Computed values

r2SCAN meta-GGA run on ZrFe6Si6 in Cmmm, +1.5% uniaxial strain along [1-100] finished: electronic DOS in a window of about ±0.4 eV centered on the Fermi energy = 0.633 states/eV per atom, maximum site-projected spin moment = 2.033 μ_B
DFT (PBEsol) run on ordered Pt5TlAs0.5P0.5 in Pmmm, -2.4% uniaxial strain along [100] finished: electronic DOS in a window of about ±0.4 eV centered on the Fermi energy = 0.257 states/eV per atom, E_strain = 3.948 meV atom⁻¹, σ (uniaxial, tension positive) = -2.787 GPa
optB88-vdW run on ordered W0.5Mo0.5Se0.75Te1.25 in Pm finished: electronic DOS in a window of about ±0.4 eV centered on the Fermi energy = 0.336 states/eV per atom
r2SCAN+rVV10 run on InCuS in Pma2 (remark: doubtful: it relaxed to a cell whose proportions differ from the given one's by over 8%) finished: electronic DOS in a window of about ±0.4 eV centered on the Fermi energy = 0.171 states/eV per atom
DFT (PBEsol) run on Zr5TiN6 in Pmmm, -2% biaxial strain in the (001) plane finished: electronic DOS in a window of about ±0.4 eV centered on the Fermi energy = 0.333 states/eV per atom, E_strain = 16.36 meV atom⁻¹, mean in-plane stress σ∥ (positive = tensile) = -11.79 GPa
DFT (PBEsol) run on α-MoB2 in P6/mmm finished: electronic DOS in a window of about ±0.4 eV centered on the Fermi energy = 0.484 states/eV per atom
LAK run on NbWV2O8 in Cmm2, +2.4% biaxial strain in the (100) plane finished: electronic DOS in a window of about ±0.4 eV centered on the Fermi energy = 0.186 states/eV per atom, spin polarization near the Fermi level = 47.58 %, maximum site-projected spin moment = 1.751 μ_B
DFT (PBEsol) run on Tl2Ba2CuO6 in I4/mmm finished: electronic DOS in a window of about ±0.4 eV centered on the Fermi energy = 0.123 states/eV per atom
DFT (PBEsol) run on Ca4FeTaO8 in Cmmm (remark: doubtful) finished: electronic DOS in a window of about ±0.4 eV centered on the Fermi energy = 0.248 states/eV per atom, spin polarization near the Fermi level = -98.37 %
DFT (PBEsol) run on Hf2Co12P7 in P-6, no spin (remark: doubtful) finished: electronic DOS in a window of about ±0.4 eV centered on the Fermi energy = 0.834 states/eV per atom
PBE+D3(BJ) run on ordered MoS0.5Se0.75Te0.75 in Pm, +0.75% uniaxial strain along [100] finished: electronic DOS in a window of about ±0.4 eV centered on the Fermi energy = 0.376 states/eV per atom, E_strain = 0.482 meV atom⁻¹, σ (uniaxial, tension positive) = 1.001 GPa
DFT (PBEsol) run on HfZrTaN3 in P-3m1 finished: electronic DOS in a window of about ±0.4 eV centered on the Fermi energy = 0.331 states/eV per atom
DFT (PBEsol) run on NiSe in Cmcm, on the lattice of VSe finished: electronic DOS in a window of about ±0.4 eV centered on the Fermi energy = 0.808 states/eV per atom
PBE+D3(BJ) run on Hg2Sb2Te5 in P-3m1, P-3m1 order with 29% unlike pairs finished: electronic DOS in a window of about ±0.4 eV centered on the Fermi energy = 0.303 states/eV per atom
DFT (PBEsol) run on Pd2NiB3 in Cmcm, +3% uniaxial strain along [010] finished: electronic DOS in a window of about ±0.4 eV centered on the Fermi energy = 0.306 states/eV per atom, E_strain = 4.846 meV atom⁻¹, σ (uniaxial, tension positive) = 5.230 GPa
SCAN run on NbTi3Si8 in Pmm2 finished: electronic DOS in a window of about ±0.4 eV centered on the Fermi energy = 0.297 states/eV per atom
r2SCAN meta-GGA run on Cr2WHfN4 in P3m1 (remark: doubtful) finished: electronic DOS in a window of about ±0.4 eV centered on the Fermi energy = 0.542 states/eV per atom
AM05 run on Sc12MnCoTe4 in P-62m finished: electronic DOS in a window of about ±0.4 eV centered on the Fermi energy = 1.004 states/eV per atom
WC run on ZrTa3Nb4N8 in P3m1 finished: electronic DOS in a window of about ±0.4 eV centered on the Fermi energy = 0.233 states/eV per atom
DFT (PBEsol) run on Nb3V3S8 in Pm, -1.2% biaxial strain in the (100) plane finished: electronic DOS in a window of about ±0.4 eV centered on the Fermi energy = 0.473 states/eV per atom, E_strain = 3.331 meV atom⁻¹, mean in-plane stress σ∥ (positive = tensile) = -2.475 GPa
DFT (PBEsol) run on InB5As2Sb4 in P3m1 finished: electronic DOS in a window of about ±0.4 eV centered on the Fermi energy = 0.127 states/eV per atom
DFT-LDA run on hexagonal Mg2Ni, -1.2% biaxial strain in the (11-20) plane finished: electronic DOS in a window of about ±0.4 eV centered on the Fermi energy = 0.487 states/eV per atom
DFT (PBEsol) run on Nb3Ru2Al7 in Fmmm, -1.5% biaxial strain in the (100) plane finished: electronic DOS in a window of about ±0.4 eV centered on the Fermi energy = 0.690 states/eV per atom, E_strain = 6.941 meV atom⁻¹, mean in-plane stress σ∥ (positive = tensile) = -4.677 GPa
r2SCAN+rVV10 run on MoSn4S10 in P-3m1 finished: electronic DOS in a window of about ±0.4 eV centered on the Fermi energy = 0.204 states/eV per atom
DFT (PBE) run on RuCo2NiSi8 in Cmmm, +2% biaxial strain in the (001) plane, other dimensions held finished: electronic DOS in a window of about ±0.4 eV centered on the Fermi energy = 0.366 states/eV per atom
DFT (PBEsol) run on MoHf2C3 in P63mc, +3% uniaxial strain along [11-20] finished: electronic DOS in a window of about ±0.4 eV centered on the Fermi energy = 0.648 states/eV per atom, E_strain = 2.199 meV atom⁻¹, σ (uniaxial, tension positive) = 1.725 GPa
DFT (PBE) run on ZrTaNbN3 in Amm2, +1.5% uniaxial strain along [100] finished: electronic DOS in a window of about ±0.4 eV centered on the Fermi energy = 0.324 states/eV per atom
RPBE run on Co5Ni3SiGe3 in P3m1, at 12 GPa finished: electronic DOS in a window of about ±0.4 eV centered on the Fermi energy = 0.780 states/eV per atom, spin polarization near the Fermi level = -5.11 %, maximum site-projected spin moment = 0.270 μ_B
DFT (PBEsol) run on Ir6MoSi6 in P6/mmm finished: electronic DOS in a window of about ±0.4 eV centered on the Fermi energy = 0.494 states/eV per atom, spin polarization near the Fermi level = 7.86 %, maximum site-projected spin moment = 0.811 μ_B
r2SCAN meta-GGA run on ordered Hf0.5Zr0.5N in C2 finished: electronic DOS in a window of about ±0.4 eV centered on the Fermi energy = 0.294 states/eV per atom
r2SCAN meta-GGA run on Au8WSSe6 in P3m1, on the lattice of In8WSSe6 finished: electronic DOS in a window of about ±0.4 eV centered on the Fermi energy = 0.711 states/eV per atom
PBE+D3(BJ) run on Mo3VS8 in Imm2, +0.5% uniaxial strain along [001] finished: electronic DOS in a window of about ±0.4 eV centered on the Fermi energy = 0.243 states/eV per atom, E_strain = 0.252 meV atom⁻¹, σ (uniaxial, tension positive) = 1.033 GPa